r2SCAN+rVV10 gives a freestanding Hf0.5Zr0.5O2 membrane with (100) faces and 8 cation layers, derived from the polar oIII polymorph (Pca2_1) (polar direction c, Hf/Zr/Hf/Zr plane sequence, each surface loses 2 O per 26 Å² cell and gains 2 F per O lost) (remark: not checked against measurements; the k-mesh can miss a band edge) an IE (positive polar face) of 9.36 eV, an IP (P⁻ surface) of 9.56 eV, an electron affinity E_vac − E_C on the side with positive bound polarization charge of 4.92 eV, a depth of the conduction band minimum below the vacuum level of the negative polar face of 5.12 eV and a theoretical band gap E_g (counting any surface states) of 4.44 eV. HSE06 on r2SCAN+rVV10 geometries predicts that a freestanding (110)-oriented monoclinic HfO2 (P21/c) thin film with a thickness of 8 cation layers (ε_xx = ε_yy = +1.5%, clean slab) (remark: not checked against measurements; the k-mesh can miss a band edge) has an IP (average of both sides) of 6.82 eV, a mean of the top- and bottom-surface EAs of 1.63 eV and a theoretical band gap E_g (counting any surface states) of 5.19 eV. r2SCAN+rVV10 gives a freestanding ZrO2 membrane with (101) faces and 8 cation layers, derived from the polar oIII polymorph (Pca2_1) (polarization along c, 1 F⁻ adsorbed on the positive surface and 1 H⁺ on the negative surface per 37 Å² cell) (remark: not checked against measurements; sensitive to the arrangement of H; the k-mesh can miss a band edge) an IE (positive polar face) of 6.80 eV, an IP (P⁻ surface) of 6.14 eV, an electron affinity E_vac − E_C on the side with positive bound polarization charge of 2.69 eV, a depth of the conduction band minimum below the vacuum level of the negative polar face of 2.03 eV and a theoretical band gap E_g (counting any surface states) of 4.11 eV.